First-principles data

| compound | symmetry | functional | remark | W3S5Te–W3Se5Te mixing energy (Cm endmembers as reference) [meV per atom] |
|---|---|---|---|---|
| W3Se3S2Te | Cm | LC-ωPBE | doubtful: it includes the strain energy of another functional's geometry | 8.155 |
| W3SeS4Te | Cm | LC-ωPBE | doubtful: it includes the strain energy of another functional's geometry | -4.183 |